Simulation summary

formula	case	theory	remark	result
S_O point defect in suspended monolayer SnO	-	dielectric-dependent range-separated hybrid r2SCAN	the defect holds the carrier little better than the perfect sheet does; an unsure charge correction; such values missed their lab check	transition level above valence band (-1/-2) 4.66 eV; transition level below conduction band (-1/-2) 0.96 eV; transition level relative to the vacuum level (-1/-2) -2.40 eV
β-gallium(III) oxide	C(O)-N(O) pair, lowest-energy configuration for each charge state	r2SCAN	not checked against measurements	transition level above valence band (+3/+1) 1.46 eV; pressure coefficient of the transition level's height above the valence band (+3/+1) -10 meV/GPa; pressure coefficient of the transition level's depth below the conduction band (+3/+1) 55 meV/GPa
additional cobalt atom in the amorphous InGaZnO₄ matrix	most stable site in each amorphous cell, cell-averaged	r2SCAN+rVV10 on r2SCAN geometries	not checked against measurements; a learned potential made the glass	transition level above valence band (+3/+2) 0.63 eV
sinoite (disilicon dinitride oxide)	Li(Si)	G₀W₀@r2SCAN + r2SCAN relaxation energies	an unsure finite-size correction; the host's gap may be too narrow; the carriers probably lie mostly on the host's atoms; not converged with the cell's size; not checked against measurements	transition level above valence band (+3/+1) 1.07 eV